Computed values

| compound | symmetry | theory | epitaxial strain on germanium (001) at the optimal symmetry-conserving lattice match [%] | in-plane strain for the best simple symmetry-conserving match to the germanium (001) substrate [%] | misfit strain for the best simple lattice match to Ge(001) [%] |
|---|---|---|---|---|---|
| Li3Zn2Be8B3O16 | P-4 | r²SCAN | 0.5 | 0.5 | 0.5 |